W3S4Te2 [Cm], sheet, 1 layer / r²SCAN (remark: doubtful) / electron affinity 3.2 eV
ZnYAsO [R-3m], (11-20) slab, d_slab = 3.9 Å / SOGGA / electron affinity 3.2 eV
HfSnGe2O8 [Imm2], (100) surface, 9.8 Å film / r²SCAN+D3(BJ) / electron affinity 5.8 eV
AlAg2F5, (010) surface slab, slab thickness of about 14 Å, indexed in the ordered cell, F atoms nearest the surface replaced with Br / HSE / electron affinity 5.5 eV
CaHOF [Pmn2_1], (1 0 0) slab, d_slab = 5.3 Å / HLE16 / electron affinity 1.5 eV
HgTeSe2 [C2/m], two-dimensional crystal, layer number N = 1 / rVV10 / electron affinity 4.1 eV
Na4LiI5 [Immm], (100) surface, 6.7 Å film / r²SCAN / electron affinity 2.0 eV
double perovskite ReLa2LiO6, (0 1 0) slab, d_slab = 5.7 Å / r²SCAN+rVV10 / electron affinity 3.3 eV